Computed values

## H3PO4-induced splitting of the Si–N bond in a water-solvated silicon nitride cluster (Si(OH)F2-NHSiH3), 3 further explicit waters, etchant at 1 mol/L, associative path
ωB97M-V/SMD//B3LYP-D4 results
remark: this method missed its lab check; ωB97M-V's Si-N barriers are far below those from measured etch rates
gas-phase electronic contribution to the activation free energy at 25 °C: -106.7 kJ mol⁻¹
continuum solvation component of the Gibbs free energy barrier at 25 °C: 64.4 kJ mol⁻¹
ZPE part of the Gibbs barrier (25 °C): 9.8 kJ mol⁻¹
thermal enthalpy component of the free energy barrier at 25 °C: -7.8 kJ mol⁻¹
entropic contribution (−TΔS‡) to the Gibbs free energy of activation at 25 °C: 73.0 kJ mol⁻¹

## reaction in which peracetic acid oxidizes the Si–Ge bond of the SiGe model cluster SiH2(GeH3)–GeH3 in water, 3 further explicit waters, etchant at 1 mol/L, one-step oxidation
ωB97M-V/SMD//B3LYP-D4 results
remark: this method missed its lab check; ωB97M-V's barriers for Ge and SiGe are far above those from measured etch rates
gas-phase electronic contribution to the activation free energy at 25 °C: 91.5 kJ mol⁻¹
continuum solvation component of the Gibbs free energy barrier at 25 °C: -26.7 kJ mol⁻¹
ZPE part of the Gibbs barrier (25 °C): 0.3 kJ mol⁻¹
thermal enthalpy component of the free energy barrier at 25 °C: 0.4 kJ mol⁻¹
entropic contribution (−TΔS‡) to the Gibbs free energy of activation at 25 °C: 52.9 kJ mol⁻¹

## H3PO4 attack on a Zr(OH)3-OZr(OH)3 cluster representing ZrO2 with Zr–O bond rupture in aqueous medium, 3 further explicit waters, etchant at 1 mol/L, a path on which the metal first binds the new group
ωB97M-V/SMD//B3LYP-D4 results
remark: this method missed its lab check; the metal has fewer neighbors than in many solids, so may react far more easily than its film; the metal may hold too few waters; ωB97M-V's barriers on metals are below measured ones; forms with a further bridge, which can be much lower, were left out
gas-phase electronic contribution to the activation free energy at 25 °C: 3.6 kJ mol⁻¹
continuum solvation component of the Gibbs free energy barrier at 25 °C: 61.3 kJ mol⁻¹
ZPE part of the Gibbs barrier (25 °C): 0.7 kJ mol⁻¹
thermal enthalpy component of the free energy barrier at 25 °C: -9.8 kJ mol⁻¹
entropic contribution (−TΔS‡) to the Gibbs free energy of activation at 25 °C: 19.6 kJ mol⁻¹

## Si–Si bond cleavage by HF in water at the (100)-like Si(OH)2-Si edge site of the H-terminated Si10 cage cluster, 3 further explicit waters, etchant at 1 mol/L, associative path
ωB97M-V/SMD//B3LYP-D4 results
remark: this method missed its lab check; the vibrations don't confirm a saddle
gas-phase electronic contribution to the activation free energy at 25 °C: 53.1 kJ mol⁻¹
continuum solvation component of the Gibbs free energy barrier at 25 °C: -58.6 kJ mol⁻¹
ZPE part of the Gibbs barrier (25 °C): 8.3 kJ mol⁻¹
thermal enthalpy component of the free energy barrier at 25 °C: -1.7 kJ mol⁻¹
entropic contribution (−TΔS‡) to the Gibbs free energy of activation at 25 °C: 56.5 kJ mol⁻¹